Simulation summary

* CuAsS, film with its surfaces parallel to the (001) planes, ~11 Å thick, outermost As replaced by Li: DFT (PBEsol) average nearest-neighbor distance 2.231 Å, thickness t measured between outermost atomic centres 8.278 Å, distance from a substituted site to the nearest host atom in the film 2.277 Å
* MoWS2Te2 (P3m1), Sb-for-S substitution (SbS) (next to 3 Mo), 12.5% Sb doping: PBE+D3(BJ) lattice parameter a 3.347 Å, c 12.82 Å, mean dopant-site bond length (CN = 3) 2.694 Å, per-atom volume change ΔV/V0 1.926 %